DFT results

r2SCAN+rVV10 gives Ga4SnSb2Te in I-42m a formation energy of -0.19 eV/atom.
r²SCAN gives Lu3HfPt4Sn4 in P-43m a bulk modulus of 119 GPa.